Simulation summary

Task: estimate the r²SCAN+rVV10 result for the band of the Hf-F stretch of F bonded to Hf and Mo (mixed with the Mo-F stretch of F bonded to Hf and Mo; the 2nd highest in wavenumber of 3 such; one mode per cell) at the reacting site after the step MoF6 → MoF5* + F* on bare monoclinic HfO2(-111) (1.3 nm² cell) (remark: not checked against measurements; other bonds also changed, which the equation doesn't show; the product may have lower forms).
Answer: infrared intensity per cell for polarization perpendicular to the surface 12 km/mol

Task: estimate the rev-vdW-DF2 result for the band of the N-H stretch of hydrogen-bonded NH bonded to two Si (one mode per cell) at the reacting site after the step N-H* + B2H6 → N-B2H5* + H2 on β-Si3N4(0001) with 6.0 NH2 and 6.0 NH per nm² (1.5 nm² cell) (remark: not checked against measurements; the product may have lower forms).
Answer: infrared intensity per cell for polarization perpendicular to the surface 22 km/mol

Task: estimate the DFT (PBEsol) result for the band of the O-C stretch of CH3 bonded to O (mixed with the Si-O stretch of O bonded to C and Si; 3 modes per cell) at the reacting site after the step O-H* + Si(nPr)(OMe)3 → O-Si(OMe)3* + C3H8 on hydroxylated (101) face of α-cristobalite SiO₂ with 4.9 OH nm⁻² present as single silanols (1.6 nm² supercell) (remark: not checked against measurements; the product may have lower forms).
Answer: infrared intensity per cell for polarization perpendicular to the surface 200 km/mol

Task: estimate the rev-vdW-DF2 result for the band of the scissor of CH2 bonded to C and three Ru (one mode per cell) at the reacting site after the step ZnEt2 → ZnEt* + Et* on bare Ru(0001) (1.0 nm² cell) (remark: not checked against measurements; the product may have lower forms).
Answer: infrared intensity per cell for polarization perpendicular to the surface 0.0 km/mol

Q: What does DFT (PBEsol) give for the band of the Mo-O stretch of O bonded to Ga and Mo (the higher in wavenumber of 2 such; one mode per cell) at the reacting site after the step O-MoO2Cl* + H2O → O-MoO2(OH)* + HCl (earlier: MoO2Cl2 binds at O-H and loses Cl as HCl) on amorphous InGaZnO₄ surface model (OH coverage = 6.9 nm⁻²) (1.2 nm² supercell) (remark: not checked against measurements; one small patch, and a learned potential made the glass; the product may have lower forms)?
A: The infrared intensity per cell for polarization perpendicular to the surface is 56 km/mol.

Task: estimate the DFT (PBEsol) result for the band of the bend of SiH bonded to Ge and two Si (mixed with the bend of SiH bonded to three Si; 2 modes per cell) at the reacting site after the step SiHCl3(g) → SiHCl2* + Cl* (at two bonded surface atoms (bare Ge and bare Ge)) on otherwise H-terminated Si(110) (1.3 nm² supercell) (remark: not checked against measurements; the product may have lower forms; rough, from few k-points).
Answer: IR intensity per cell summed over both in-plane directions 720 km/mol

Task: estimate the rev-vdW-DF2 result for the band of the rock of CH2 bonded to C and three Mo (one mode per cell) at the reacting site after the step ZnEt2 → ZnEt* + Et* on bare Mo(110) (1.1 nm² cell) (remark: not checked against measurements; the product may have lower forms).
Answer: infrared intensity per cell for polarization perpendicular to the surface 0.0 km/mol

Q: What does r²SCAN+rVV10 give for the band of the Al-C stretch of C bonded to Al and O (one mode per cell) at the reacting site after the step Mo(CO)6 → Mo(CO)5* + CO* on clean (111) surface of aluminum (1.1 nm² supercell) (remark: not checked against measurements; the product may have lower forms)?
A: The infrared intensity per cell for polarization perpendicular to the surface is 0.2 km/mol.

Task: estimate the r²SCAN+rVV10 result for the band of the antisymmetric deformation of CH3 bonded to Si (mixed with the umbrella of CH3 bonded to N; antisymmetric deformation of CH3 bonded to N; 5 modes per cell) at the reacting site after the step SiMe2(NMe2)2 → SiMe2(NMe2)* + NMe2* on Al₂O₃(0001) (α phase, bare surface) (1.4 nm² supercell) (remark: not checked against measurements; other bonds also changed, which the equation doesn't show; the product may have lower forms).
Answer: infrared intensity per cell for polarization perpendicular to the surface 1.9 km/mol